Calculated properties

m-hafnium dioxide, (Si(Hf) + Ta(Hf)) complex, charge 0, spin 1/2, about C1 symmetry, nucleus: Si with 3 O at 1.67 to 1.70 Å, part of the defect and with the most spin / PBEsol on HSE06 geometries / integrated spin magnetization in the atom's Voronoi volume: 0.553 electrons
formation of solid TiSi2 from TiF4(g), 2 Si2Cl6(g) and 6 H2(g) with release of 2 SiF2(g) and 12 HCl(g) / rev-vdW-DF2 (remark: this method missed its lab check, putting depositions too far uphill) / reaction energy without zero-point or thermal corrections: 10.92 eV / reaction Gibbs energy at 200 °C with all gaseous species at partial pressures of 1 bar: 7.04 eV / reaction Gibbs energy at 300 °C with all gaseous species at partial pressures of 1 bar: 6.26 eV / reaction Gibbs energy at 400 °C with all gaseous species at partial pressures of 1 bar: 5.49 eV
hafnium zirconate (Pc), Sr(Hf), polar orthorhombic phase, alternating Hf/Zr (001) layers, charge state 0 / r2SCAN meta-GGA (remark: such values missed their lab check, which had only other elements) / initial-state ΔEB(Zr 3d) w.r.t. perfect crystal (avg. of 2 atoms at r = 3.6 Å from defect center, lower-valued of 2 site types at this r): -0.26 eV / initial-state Zr 3d core-level binding energy shift relative to the pristine crystal, averaged over 2 atoms at 3.6 Å from the defect center (higher value of 2 inequivalent site types at that distance): -0.12 eV
H-terminated Si0.5Ge0.5(100)-(2×1) with one H per dimer atom, etch step (*Ge)(*Si)(*SiH)GeH + HF(g) → (*Ge)(*SiH)GeHF + *SiH (HF breaking the Ge-Si back bond), Ge site, starting neighbours H 1.54 Å, Si 2.40 Å, Si 2.46 Å, Ge 2.44 Å, the 2.40 Å bond breaks, 1.22 nm² surface cell / transition-state theory on RPBE//r2SCAN+rVV10 (remark: r2SCAN+rVV10 missed its lab check on barriers; one random arrangement of the alloy) / log10 of the reaction rate per free site in s⁻¹ from the gas phase at 1 Torr and 25 °C: -26.2 / log10 of the reaction rate per free site in s⁻¹ from the gas phase at 1 Torr and 250 °C: -13.5 / log10 of the reaction rate per free site in s⁻¹ from the gas phase at 1 Torr and 600 °C: -6.7
clean Si(111)-(2×2) adatom–rest-atom surface, surface Si atom (bonded to 4 Si; 0.1 Å above the adsorbate-free surface's top heavy atom) beside reacted AlMe3 (split into C2H6Al (on Si) and CH3 (on Si)), adsorbate coverage of 0.65 per nm² / r2SCAN+rVV10 (remark: the real surface's full reconstruction is left out; other products may be lower) / lower end of the Si–Si bond-length range: 2.44 Å / longest Si–Si bond: 2.57 Å
monoclinic gallia, (N(O) + Li(i)) complex, charge +1, spin 1/2, on the O site with 3 Ga at a mean 1.87 Å, about C1 symmetry, nucleus: Ga with 4 O at 1.82 to 1.88 Å, 3.41 Å from the atom with the most spin / PBEsol on HSE06 geometries (remark: the isotropic part lacks core polarization) / ⁶⁹Ga isotropic hyperfine coupling: -9.38 MHz / axial hyperfine coupling constant b of ⁶⁹Ga (with A∥ = a + 2b): 0.45 MHz
polar orthorhombic ZrO2 (space group Pca2_1) with 3.12% of the cations replaced by La and 3.12% by V, fully relaxed Zr30LaVO64 supercell, one special quasi-random structure / DFT-LDA (remark: not checked against measurements) / lattice parameter a: 5.235 Å / cell length b: 5.029 Å / c: 5.048 Å
the reaction Ir(hfac)(CO)2* → Ir(hfac)(CO)* + CO* on Ir(211) precovered with 7.7 O per nm², 1.82 nm² cell, hfac: hexafluoroacetylacetonate / RPBE//rev-vdW-DF2 (remark: the barrier may be far too high, as the path may not begin at the reactant's lowest pose; the reactant is unbound in this method, so this means little) / intrinsic activation energy of the surface step, from the adsorbed reactant: 1.11 eV